When a neutral Y atom interacting with a neutral Mo atom in vacuum (energy: CM frame, scattering: classical, potential: repulsive part, state: lowest found) is calculated with scalar-relativistic MP2 (remark: not checked against measurements; less sure, as one determinant describes the pair poorly; far from CCSD(T), as second order isn't enough), the σMT(E = 100 eV) is 4.62 Å², the σMT(E = 300 eV) is 3.04 Å², the σMT(E = 1000 eV) is 1.69 Å² and the σMT(E = 3000 eV) is 0.879 Å².

We ran scalar-relativistic LDA on a neutral P atom interacting with a neutral Mo atom in vacuum (energy: CM frame, scattering: classical, potential: repulsive part, state: lowest found) (remark: not checked against measurements) and found that its σMT(E = 100 eV) is 3.73 Å², its σMT(E = 300 eV) is 2.29 Å², its σMT(E = 1000 eV) is 1.13 Å² and its σMT(E = 3000 eV) is 0.546 Å².

We ran scalar-relativistic MP2 on a neutral Ar atom interacting with a neutral Se atom in vacuum (energy: CM frame, scattering: classical, potential: repulsive part, state: lowest found) (remark: not checked against measurements) and found that its σMT(E = 100 eV) is 3.92 Å², its σMT(E = 300 eV) is 2.30 Å² and its σMT(E = 1000 eV) is 1.11 Å².

We ran scalar-relativistic CCSD(T) on an isolated pair of neutral V and Cu atoms (lowest electronic state found, classical scattering by the repulsive part of the potential, by centre-of-mass energy) (remark: not checked against measurements; less sure, as one determinant describes the pair poorly) and found that its σMT(E = 100 eV) is 3.20 Å², its σMT(E = 300 eV) is 1.95 Å², its σMT(E = 1000 eV) is 1.04 Å² and its σMT(E = 3000 eV) is 0.542 Å².

We ran scalar-relativistic LDA on an isolated pair of neutral Ar and Sc atoms (lowest electronic state found, classical scattering by the repulsive part of the potential, by centre-of-mass energy) (remark: not checked against measurements) and found that its σMT(E = 100 eV) is 3.50 Å², its σMT(E = 300 eV) is 1.98 Å², its σMT(E = 1000 eV) is 0.932 Å² and its σMT(E = 3000 eV) is 0.411 Å².

We ran scalar-relativistic PBE0 on an isolated pair of neutral S and Sb atoms (lowest electronic state found, classical scattering by the repulsive part of the potential, by centre-of-mass energy) (remark: not checked against measurements) and found that its σMT(E = 100 eV) is 4.31 Å², its σMT(E = 300 eV) is 2.55 Å², its σMT(E = 1000 eV) is 1.33 Å² and its σMT(E = 3000 eV) is 0.638 Å².

When a neutral P atom interacting with a neutral Xe atom in vacuum (energy: CM frame, scattering: classical, potential: repulsive part, state: lowest found) is calculated with scalar-relativistic Hartree-Fock (remark: not checked against measurements), the σMT(E = 100 eV) is 4.81 Å², the σMT(E = 300 eV) is 2.74 Å², the σMT(E = 1000 eV) is 1.35 Å² and the σMT(E = 3000 eV) is 0.635 Å².

We ran scalar-relativistic LDA on a neutral Ge atom interacting with a neutral Mo atom in vacuum (energy: CM frame, scattering: classical, potential: repulsive part, state: lowest found) (remark: not checked against measurements) and found that its σMT(E = 100 eV) is 4.31 Å², its σMT(E = 300 eV) is 2.69 Å², its σMT(E = 1000 eV) is 1.46 Å² and its σMT(E = 3000 eV) is 0.788 Å².

When a neutral Ar atom interacting with a neutral Hg atom in vacuum (energy: CM frame, scattering: classical, potential: repulsive part, state: lowest found) is calculated with scalar-relativistic MP2 (remark: not checked against measurements), the σMT(E = 100 eV) is 4.59 Å², the σMT(E = 300 eV) is 2.79 Å² and the σMT(E = 1000 eV) is 1.52 Å².

We ran scalar-relativistic MP2 on a neutral N atom interacting with a neutral Fe atom in vacuum (energy: CM frame, scattering: classical, potential: repulsive part, state: lowest found) (remark: not checked against measurements; far from CCSD(T), as second order isn't enough) and found that its σMT(E = 100 eV) is 1.80 Å², its σMT(E = 300 eV) is 1.10 Å², its σMT(E = 1000 eV) is 0.543 Å² and its σMT(E = 3000 eV) is 0.227 Å².

We ran scalar-relativistic LDA on a neutral Ne atom interacting with a neutral Zn atom in vacuum (energy: CM frame, scattering: classical, potential: repulsive part, state: lowest found) (remark: not checked against measurements) and found that its σMT(E = 100 eV) is 2.64 Å², its σMT(E = 300 eV) is 1.53 Å², its σMT(E = 1000 eV) is 0.718 Å² and its σMT(E = 3000 eV) is 0.330 Å².

We ran scalar-relativistic r2SCAN on an isolated pair of neutral Cu and Pt atoms (lowest electronic state found, classical scattering by the repulsive part of the potential, by centre-of-mass energy) (remark: not checked against measurements) and found that its σMT(E = 100 eV) is 4.35 Å², its σMT(E = 300 eV) is 2.83 Å², its σMT(E = 1000 eV) is 1.63 Å² and its σMT(E = 3000 eV) is 0.923 Å².